{"compound": "A15 Ta3Sb", "method": "r2SCAN", "shear modulus μ [GPa]": 92, "modulus of elasticity [GPa]": 239}